Simulation summary

fluorite-type SiO2 (Fm-3m) by rVV10 => energy relative to the P41212 structure 1208 meV/atom
trigonal CO₂ (P3₁21, no. 152) by PET-OMat-S (machine-learned potential) => energy relative to the P41212 structure 97.71 meV/atom